DFT results

CdAgN (space group P6₃/mmc), keeping the AgZnN lattice by DFT (PBE) -> density of electronic states g(E) within roughly 0.2 eV on either side of the Fermi level 0.266 states/eV per atom
Pt₃TeSSe₄ (space group Cm), external pressure of 1 GPa by DFT (r2SCAN) -> density of electronic states g(E) within roughly 0.2 eV on either side of the Fermi level 0.156 states/eV per atom